Calculated properties

Q: What does DFT (LDA) give for MnAuSe4 [P2/m] (spins 120° spiral)?
A: The calculated band gap is 0.00 eV.

Q: What does DFT-r2SCAN give for Zn2Sn2SiO8 [C2/m] (on the lattice of Cd2Sn2SiO8)?
A: The calculated band gap is 2.08 eV.

Q: What does HSE06+D3 give for C20H10N2 [P-1]?
A: The calculated band gap is 1.59 eV.

Task: estimate the PBE0-1/3 result for Ag2 Se2 Sn1 Te1 [Cmc21] (at 1.5 GPa).
Answer: calculated band gap 2.14 eV

Task: estimate the DFT-r2SCAN result for Al5Ga3N8 [C222] (-0.75% uniaxial strain along [100]).
Answer: calculated band gap 2.92 eV

Q: What does MS-PBEl give for Co2 Pu1 Si2 [Fmmm] (remark: doubtful)?
A: The calculated band gap is 0.00 eV.

Q: What does N12-SX give for Mo2 Se4 Te2 W1 [P3m1] (+3.6% uniaxial strain along [11-20])?
A: The calculated band gap is 0.64 eV.

Task: estimate the DFT-HSE06 result for Pd1 Ti1 [P4/nmm].
Answer: calculated band gap 0.00 eV